- HfO2 (hafnium oxide) (Pca21, orthorhombic), carbon-for-oxygen substitution neighboring a silicon-for-hafnium substitution, charge +4, at a 4-fold site of O, C1 symmetry, local vibrational mode: the 5th highest of 5: r2SCAN (remark: may lie within the host's longitudinal optical band) mode kinetic energy fraction on the defect Si 0.03, modal KE fraction (O neighbour, 1.87 Å from defect Si) 0.03
- zinc-blende GaAs (F-43m), N on As's site next to interstitial H, charge 0, C3v symmetry, local vibrational mode: the 2nd highest of 4, a bend or wag of H across its bond to N, 2-fold degenerate: r2SCAN mode kinetic energy fraction on the defect H 0.95, mode kinetic energy fraction on the defect N 0.05
- hexagonal La2O3 (P-3m1, trigonal), aluminum-for-lanthanum substitution neighboring hydrogen in an interstitial position, charge +1, C1 but nearly Cs symmetry, local vibrational mode: the 7th highest of 7, shared by the defect's Al and H: r2SCAN mode kinetic energy fraction on the defect H 0.52, modal KE fraction (O neighbour, 1.80 Å from defect Al) 0.23, mode kinetic energy fraction on the defect Al 0.13, KE(O)/KE(mode) for O at 1.79 Å from defect Al (higher ratio of 2 such atoms) 0.05, fraction of the mode's kinetic energy on an O atom 1.79 Å from the defect's Al (smaller fraction of 2 such atoms) 0.03, angle between the c axis and the displacement of the defect H atom 87 °
- wurtzite AlN (P63mc), vacancy of N next to interstitial H, charge -2, Cs symmetry, local vibrational mode: the 2nd highest of 3: r2SCAN mode kinetic energy fraction on the defect H 0.95, angle between the c axis and the displacement of the defect H atom 69 °